First-principles data

KSbS2 (C2/c), (001) surface, 8.9 Å film / r2SCAN / electron affinity: 3.16 eV
4H-silicon carbide (P6_3mc, hexagonal), (10-10) surface, 5.4 Å film, hydrogen-capped / PBE / electron affinity: 1.94 eV
PtTeSe, 2D sheet / PBE (remark: doubtful) / electron affinity: 3.79 eV
InAlO3 (Cc, monoclinic), (010) surface, 12.1 Å film / PBEsol / electron affinity: 4.46 eV
pyrite iron disulphide, (001) surface, 5.3 Å film / PBE (remark: doubtful) / electron affinity: 4.00 eV
Sb2Se3 (Pnma), sheet, 1 layer / HSE06@PBE / electron affinity: 4.15 eV; vs experiment: Sb2Se3 (Pnma): electron affinity 4.15 eV
Sb2SeTe2, 2D sheet, under +0.75% of biaxial strain in its plane / PBEsol (remark: doubtful) / electron affinity: 4.79 eV
Ge2PBr (Pmn2_1, orthorhombic), 2D sheet, 1 layer / PBE / electron affinity: 4.27 eV